## Ca2SnO4 (Pbam), Bi substituting for Ca, 1 in 8
HSE06 hybrid DFT results
remark: doubtful: it includes the strain energy of another functional's geometry
energy of substitution: 7.0 eV

## tetragonal Ag-Cu-Zn compound Ag4CuZn5 (P4/mmm)
DFT (PBEsol) results
bulk modulus B: 118 GPa

## FrGaP (Immm)
PET-MAD-S 1.6 (machine-learned potential) results
Hill shear modulus: 13.99 GPa
Young's modulus E in the Hill approximation: 35.09 GPa
isotropic Poisson ratio (VRH): 0.254
longitudinal sound velocity v_l (polycrystalline): 2.852 km s⁻¹
transverse wave speed c_T in a polycrystalline solid: 1.637 km s⁻¹
elastic-constant Debye temperature T_D: 166.6 K

## monoclinic Ga6PAs5 (C2)
DFT (PBEsol) results
average volume per atom: 22 Å³/atom

## tetragonal Rh-Ag-Au-Zn compound RhAgAuZn3 (I4/mmm)
r2SCAN+SOC results
average volume per atom: 15 Å³/atom

## orthorhombic calcium copper oxide Ca2Cu3O5 (Cmmm), yttrium at the calcium position, 1 in every 8 substituted
HSE06 hybrid DFT results
energy of substitution: -2.4 eV

## monoclinic ZnMgSiO4 (C2/m), boron at the silicon position, 1 in every 4 substituted
r2SCAN+D3(BJ) results
total spin moment m_s of the cell: 1 μ_B
max. atomic spin moment m_s: 0.268 μ_B

## AgRhAl4Cu4 (P4/m)
PET-MAD-S 1.6 (machine-learned potential) results
Hill shear modulus: 59.47 GPa
Young's modulus E in the Hill approximation: 155.1 GPa
stiffness matrix element C11: 221.7 GPa
stiffness matrix element C12: 54.12 GPa
stiffness matrix element C13: 115.7 GPa
stiffness matrix element C33: 170.4 GPa

## NbRu5Al4 (P4/mmm), (101) surface, 8.9 Å film
r2SCAN+D3(BJ)-ATM results
work function: 4.0 eV

## Na2CdTiO4 (I-4), (100) surface, 7.6 Å film
r2SCAN+D3(BJ)-ATM results
theoretical E_gap: 2.7 eV

## monoclinic indium aluminum arsenide In5AlAs6 (Pm), neutral arsenic interstitial, simulation box of 24 atoms
r2SCAN meta-GGA results
largest displacement of a host atom: 0.734 angstrom

## Ba2YTaO6 (I4/m), (100) surface, 5.9 Å film
r2SCAN+D3(BJ)-ATM results
CBM depth below vacuum: 1.1 eV